r2SCAN+SOC predicts that Au₃Al₃SeS₅ (space group Cm) has an excess enthalpy over a mechanical mixture of R3̄m AuAlS₂ and R3̄m AuAlSe₂ of 8.008 meV atom⁻¹.

PBEsol+D3(BJ) predicts that AuAlSeS (space group Cm) has an excess enthalpy over a mechanical mixture of R3̄m AuAlS₂ and R3̄m AuAlSe₂ of 0.666 meV atom⁻¹.